| Compound | Symmetry | Theory | Result |
|---|---|---|---|
| MnCoB₂ | Pmn2₁, orthorhombic | DFT (PBEsol) | average linear CTE at 300 K from full quasi-harmonic PBEsol calculations 6.7 ppm/K; fraction of the positive expansion contribution compensated by NTE modes (mode Grüneisen parameter γ_i < 0) at 300 K, calculated with PBEsol 0.00 % |
| NiZn₂ | Cmcm, orthorhombic | DFT (PBEsol) | average linear CTE at 300 K from full quasi-harmonic PBEsol calculations 17.4 ppm/K; fraction of the positive expansion contribution compensated by NTE modes (mode Grüneisen parameter γ_i < 0) at 300 K, calculated with PBEsol 0.00 %; lowest principal value of the thermal expansion tensor at 300 K from PBEsol 7.4 ppm/K; PBEsol maximum directional coefficient of thermal expansion α_max at 300 K 20.6 ppm/K |